Simulation summary

crystal & symmetry & case & theory & remark & result \\
\hline
4H-SiC/SiO2 heterostructure formed on the polar faces & - & Si atom (bonded to 3 C at 1.85 to 1.88 Å and 1 P at 2.18 Å; bonded to the added P; 1.4 Å into the 4H-SiC from the interface at the C face (000-1) of 4H-SiC) at a C dangling bond (backed by three Si) with P in place of the C (charge 0; 0.3 Å into the 4H-SiC from the interface at the C face (000-1) of 4H-SiC) in a stack & PBEsol ΔSCF on HSE06 geometries & atoms' shifts narrowly missed their lab check; one small model of the interface; the frozen core made Si's shifts 12% too large in test molecules & Si 2p core-level shift relative to the mean binding energy inside defect-free 4H-SiC -0.06 eV; initial-state contribution to the Si 2p core-level shift relative to the mean line position inside defect-free 4H-SiC -0.07 eV; core-hole relaxation contribution to the Si 2p chemical shift vs. the defect-free 4H-SiC interior average 0.01 eV \\
HfO2/SiO2 (IL)/Si(001) & - & Si atom (bonded to 3 O at 1.66 to 1.84 Å and 1 Hf at 2.80 Å; 1.3 Å from the defect's centre; 0.7 Å into the amorphous SiO2 from the SiO2/HfO2 interface nearest the channel's upper face) at an O vacancy (charge 0; 0.1 Å into the amorphous HfO2 from the SiO2/HfO2 interface nearest the channel's upper face) in a stack & PBEsol ΔSCF on HSE06 geometries & atoms' shifts narrowly missed their lab check; one small model of the interface; includes a wider rearrangement of the stack; atoms move off their sites; a final state kept from drawing electrons into an empty level; the frozen core made Si's shifts 12% too large in test molecules & Si 2p core-level shift relative to the same atom in the defect-free structure -0.80 eV; initial-state term of ΔE_B(Si 2p) relative to the same atom in the defect-free model -0.31 eV; final-state relaxation contribution to the Si 2p BE shift vs. the same atom with no defect -0.49 eV \\
SiO2 on Si(001) & - & Si atom (bonded to 3 O at 1.63 to 1.65 Å and 1 B at 2.02 Å; bonded to the added B; 0.3 Å into the Si from the interface) at a Si dangling bond (backed by three Si, a model of the Pb1 centre) with B in place of the Si (charge -1; spin moment 1 μB; 1.0 Å into the Si from the interface) in a stack & PBEsol ΔSCF on HSE06 geometries & atoms' shifts narrowly missed their lab check; one small model of the interface; the mean of any spin-split line; the frozen core made Si's shifts 12% too large in test molecules & Si 2p core-level shift relative to the same atom in the defect-free structure -0.80 eV \\
amorphous InGaZnO4 with an amorphous SiO2 overlayer & - & Si atom (bonded to 4 O at 1.59 to 1.65 Å; 2.5 Å from the defect's centre; 2.6 Å into the amorphous SiO2 from the interface) at interstitial O (charge 0; 1.6 Å into the amorphous SiO2 from the interface) in a stack & r2SCAN ΔSCF on HSE06 geometries & atoms' shifts narrowly missed their lab check; one small model of the interface; the frozen core made Si's shifts 12% too large in test molecules & Si 2p binding energy shift relative to the average inside the defect-free amorphous SiO2 0.14 eV \\
SiO2 on Si0.75Ge0.25(110) biaxially strained to the Si lattice constant & - & Si atom (bonded to 3 Si at 2.35 to 2.37 Å; 0.0 Å from the defect's centre; 0.6 Å into the Si0.75Ge0.25 from the interface) at a Si dangling bond (backed by three Si, a centre of the Pb family) (charge -1; 0.6 Å into the Si0.75Ge0.25 from the interface) in a stack & PBEsol ΔSCF on HSE06 geometries & atoms' shifts narrowly missed their lab check; one small model of the interface; the frozen core made Si's shifts 12% too large in test molecules & Si 2p core-level shift relative to the same atom in the defect-free structure -1.30 eV; initial-state term of ΔE_B(Si 2p) relative to the same atom in the defect-free model -1.03 eV; final-state relaxation contribution to the Si 2p BE shift vs. the same atom with no defect -0.27 eV \\
SiO2 on Si0.5Ge0.5(001) biaxially strained to the Si lattice constant & - & Si atom (bonded to 1 H at 1.46 Å and 3 O at 1.63 to 1.65 Å; bonded to the added H; 2.0 Å into the amorphous SiO2 from the interface) at interstitial H (charge -1; 2.0 Å into the amorphous SiO2 from the interface) in a stack & r2SCAN ΔSCF on HSE06 geometries & atoms' shifts narrowly missed their lab check; one small model of the interface; the alloy is an ordered stand-in; the frozen core made Si's shifts 12% too large in test molecules; includes this model's interface dipole & E_B(Si 2p) − ⟨E_B⟩(Si 2p inside defect-free Si0.5Ge0.5) 2.75 eV \\
4H-SiC & P63mc & N on C's site next to S on C's site, 4H polytype, charge +1, on the C site with 4 Si at 1.88 to 1.90 Å and the C site with 4 Si at 1.89 Å, atom: Si with 2 C at 1.85 to 1.86 Å, 1 N at 1.87 Å, 3 Si at 2.40 to 2.58 Å and 1 S at 2.48 Å, 1.9 Å from the defect & r2SCAN ΔSCF & such values missed their lab check; the frozen core may make Si's shifts 10 to 20% too large & Si 2p core-level shift relative to the same site in the perfect crystal 0.04 eV; Si 2p BE shift referenced to the mean over Si sites in the pristine host 0.02 eV; initial-state Si 2p binding-energy shift with respect to the corresponding site in the pristine crystal 0.34 eV; final-state contribution to the Si 2p core-level shift relative to the same site in the perfect crystal -0.30 eV \\
(001)Si/Si4O5N2 structure & - & Si atom (bonded to 3 Si at 2.37 to 2.44 Å; 3.2 Å from the defect's centre; 0.8 Å into the Si from the interface) at an O vacancy with added H (charge -1; 2.1 Å into the amorphous Si4O5N2 from the interface) in a stack & r2SCAN ΔSCF on HSE06 geometries & atoms' shifts narrowly missed their lab check; one small model of the interface; the frozen core made Si's shifts 12% too large in test molecules & Si 2p core-level shift relative to the same atom in the defect-free structure -2.39 eV \\
GaN with SiO2 films on its polar faces & - & Si atom (bonded to 2 O at 1.57 to 1.67 Å, 1 N at 1.80 Å and 1 Si at 2.37 Å; 1.5 Å from the defect's centre; 1.0 Å into the amorphous SiO2 from the interface at the N face (000-1) of GaN) at an O vacancy (charge 0; 1.3 Å into the amorphous SiO2 from the interface at the N face (000-1) of GaN) in a stack & HSE06 ΔSCF & atoms' shifts narrowly missed their lab check; one small model of the interface; the frozen core made Si's shifts 12% too large in test molecules & Si 2p binding energy shift relative to the average inside the defect-free amorphous SiO2 -1.61 eV \\
sinoite (disilicon dinitride oxide) & - & Si-site vanadium, charge +1, atom: Si with 1 O at 1.61 Å and 3 N at 1.71 to 1.76 Å, 3.0 Å from the defect & r2SCAN ΔSCF & such values missed their lab check; the frozen core may make Si's shifts 10 to 20% too large & Si 2p core-level binding energy shift from the defect-free crystal 0.79 eV; initial-state component of the silicon 2p XPS chemical shift, referenced to the defect-free host 0.87 eV; screening contribution to the Si 2p binding-energy shift with respect to the pristine crystal -0.08 eV \\
HfO2/SiO2 on s-Si0.75Ge0.25(001) (pseudomorphic to Si) & - & Si atom (bonded to 1 O at 1.63 Å, 1 S at 1.99 Å and 2 Ge at 2.45 to 2.46 Å; bonded to the added S; 0.1 Å into the Si0.75Ge0.25 from the Si0.75Ge0.25/SiO2 interface at the channel's lower face) at a Si dangling bond (backed by two Ge and one O) with added S (charge 0; spin moment 1 μB; 0.8 Å into the amorphous SiO2 from the Si0.75Ge0.25/SiO2 interface at the channel's lower face) in a stack & HSE06 ΔSCF & atoms' shifts narrowly missed their lab check; one small model of the interface; the alloy is an ordered stand-in; the mean of any spin-split line; includes a move of the unpaired electrons, which photoemission may not show; the frozen core made Si's shifts 12% too large in test molecules & E_B(Si 2p) − ⟨E_B⟩(Si 2p inside defect-free Si0.75Ge0.25) 0.53 eV \\